Crystal & Space group & System & Method & Formation energy from the elements [eV atom⁻¹] & experiment \\
\hline
SrNbF6 & Fm-3m & - & r2SCAN & -3.62 & - \\
Cr$_9$Co$_2$S$_{16}$ & R3m & - & r2SCAN & -0.93 & - \\
AlPtLa & I4$_1$md & - & r2SCAN & -1.05 & - \\
ThI3F & Cmc21 & - & r²SCAN+rVV10 & -2.09 & - \\
WHfLa$_2$O$_8$ & C2 & - & HSE06 & -3.19 & - \\
ZnCuNi$_3$La & P$\bar{6}$m2 & - & r2SCAN & -0.28 & - \\
MnTl$_2$F$_6$ & P$\bar{3}$m1 & - & r²SCAN+U & -2.40 & - \\
ordered CuSe$_{0.5}$S$_{1.5}$ & P2$_1$ & - & r²SCAN+rVV10 & -0.18 & - \\
double perovskite RuLuBa$_2$O$_6$ & - & - & HSE06 & -2.56 & - \\
Lu$_2$Sr$_3$O$_5$Br$_2$ & I4/mmm & - & PBE & -2.88 & - \\
Al$_4$CaNa & R$\bar{3}$m & - & r2SCAN & -0.17 & - \\
RhCuRb$_2$Cl$_6$ & Fm$\bar{3}$m & - & r²SCAN+rVV10 & -1.46 & - \\
OsFeO$_4$ & P2/c & - & r²SCAN+U & -1.34 & - \\
WB5 & P-6m2 & - & PBE & -0.19 & - \\
EuNa$_5$O$_4$ & P$\bar{4}$2m & - & r2SCAN & -1.65 & - \\
LuY2Mg3Cu3 & Amm2 & - & r2SCAN & -0.20 & - \\
ZnLa$_2$Si$_3$ & P$\bar{6}$m2 & - & r2SCAN & -0.76 & - \\
RbLi2Sb & Fm-3m & - & r2SCAN & -0.54 & - \\
Hg$_4$NaF$_5$ & I4/mmm & - & r2SCAN & -1.58 & - \\
Ir$_5$La$_2$B$_4$ & Fmmm & - & r2SCAN & -0.81 & - \\
Ti$_2$NaO$_4$ & P1 & - & r²SCAN+U & -2.97 & - \\
InKBr$_2$ & Pnma & - & r²SCAN+rVV10 & -1.34 & - \\
Ir$_2$YB$_2$ & Fddd & no spin & r2SCAN & -0.84 & - \\
V$_5$O$_6$ & C2/m & - & r²SCAN+U & -2.29 & - \\
AuTa2S6 & C2/m & - & rev-vdW-DF2 & -0.78 & - \\
Be$_4$OF$_6$ & Pmn2$_1$ & - & r²SCAN+rVV10 & -3.39 & - \\
NiCoMn$_2$Sb$_2$ & P$\bar{4}$m2 & - & PBE & -0.12 & - \\
KPbF3 & R3c & - & r²SCAN+rVV10 & -2.72 & - \\
TlNiY & Pnma & - & r2SCAN & -0.35 & - \\
beta-Sn & - & no spin & r²SCAN+rVV10 & 0.07 & Sn (grey, Fd-3m): formation enthalpy -2 kJ/mol (298 K) \\
SnTlS$_2$ & C2/m & - & r2SCAN & -0.44 & - \\
double perovskite CrFeLa$_2$O$_6$ & P2$_1$/c & - & r²SCAN+U & -3.02 & - \\